Simulation summary

TiNb in I41/amd, (110) surface, 6.8 Å film
functional: PBEsol
vacuum work function: 4.65 eV

TiSi2 (titanium disilicide), (001) surface slab, ~11 Å thick, outermost Ti replaced by Hf
functional: RPBE
vacuum work function: 3.37 eV

TiSnSe4 in C2/m, sheet, 1 layer
functional: LDA
vacuum work function: 5.78 eV

CdCl2 (cadmium chloride), In(Cd) in a sheet, dopant: In, 25%
functional: PBEsol
vacuum work function: 5.02 eV

CuSnO2 in P4mm, sheet, 1 layer
functional: PBE+D3
remark: doubtful
vacuum work function: 5.31 eV

Al1 N2 Nb1 in R-3m, no. 166, (11-20) slab, 4.3 Å thin film
functional: LDA
vacuum work function: 4.19 eV

PtTe in R-3m, sheet, 1 layer
functional: LDA
vacuum work function: 4.78 eV

Mo1 S1 Te1, Br(Te) in a sheet, 1 out of 12
functional: PBEsol
remark: doubtful
vacuum work function: 4.82 eV

Cd1 Ni1 Pt2 in C2/m, no. 12, (010) slab, 8.3 Å thin film
functional: LDA
vacuum work function: 5.03 eV

Ni1 Pt1 in R-3m, no. 166, (10-10) slab, 3.8 Å thin film
functional: PBEsol
vacuum work function: 5.26 eV

beta-Sn in I41/amd, (100) surface, 11.9 Å film
functional: PBE
vacuum work function: 4.03 eV
experiment: work function = 4.4 eV ((100) face)

B2 Co3 Fe1 in Fmm2, no. 42, (110) slab, 5.5 Å thin film
functional: PBE
vacuum work function: 4.56 eV

Ge1 Ni2 Si1 Ti2 in P2_1/m, no. 11, (010) slab, 7.3 Å thin film
functional: PBEsol
vacuum work function: 4.50 eV

clinocervantite (antimony tetroxide), (001) slab, 9.2 Å thin film
functional: r2SCAN+rVV10
vacuum work function: 5.28 eV

Pd1 Pt1 Si1 in I-4m2, no. 119, (100) slab, 4.0 Å thin film
functional: PBEsol
vacuum work function: 5.22 eV

Bi3 Se4 in R-3m, no. 166, nanosheet, thickness of 2 layers
functional: PBE+D3(BJ)
vacuum work function: 4.57 eV